compound  symmetry  case  method  remark  result
Zr2Ni2Sn  P4/mbm  r2SCAN structure  LAK + Boltzmann transport with a constant mean free path  not checked against measurements  transverse orbital magnetoresistance Δρ/ρ (averaged over three axes, with field times mean free path at 100 T nm) 1.0 %; transverse orbital magnetoresistance Δρ/ρ (averaged over three axes, with field times mean free path at 1000 T nm) 41 %; longitudinal orbital magnetoresistance Δρ/ρ (averaged over three axes, with field times mean free path at 100 T nm) 0.71 %; longitudinal orbital magnetoresistance Δρ/ρ (averaged over three axes, with field times mean free path at 1000 T nm) 21 %
Si(100)(2×1) with 0.5 ML OH and 0.5 ML H paired on each dimer, with OH confined to one side of the row  -  Xe atom (no bond to the surface) of reacted XeF2 (split into Xe (with no bond to the surface) and 2 × F (on Si)), coverage 0.85 per nm²  HSE06 ΔSCF on r²SCAN+rVV10 geometries  its lab check passed, but had no case like this; other products may be lower  core-level Xe 3d5/2 binding energy (from the vacuum level of the adsorbate-free surface, calibrated to one measured line) 674.85 eV